Fe4Co3Ni (Cmmm, #65), +0.75% [010] uniaxial strain / PBE / net magnetic moment μ 2.12 μB/atom
Ga4AlAs5 (Cm, #8), -2% [010] uniaxial strain / PBE0@PBE / calculated bandgap energy 1.78 eV; vs expt.: Al0.2Ga0.8As (alloy, F-43m): band gap 1.76 eV (film, low temperature, -400 mV bias, photocurrent onset)
SiSn (I-4m2, #119), P = 1.5 GPa / r2SCAN / DOS within ~0.2 eV of EF 0.370 states/eV per atom / average electron speed at the Fermi level 13.02 10⁵ m/s
alpha-NaS, P = 1 GPa / PBE+D3 / calculated bandgap energy 0.77 eV
ScBi2GaO6 (R-3) / PBEsol / calculated bandgap energy 2.64 eV
Ti2N2S (Cmc2_1, #36) / PBEsol / formation energy from the elements -1.31 eV atom⁻¹
Sn4Se5S3 (Cm, #8) / PBE+D3(BJ) / calculated min. direct gap 0.411 eV
alpha-Ta2C / LAK / calculated bandgap energy 0.00 eV; vs expt.: band gap 0 eV (a metal, no gap)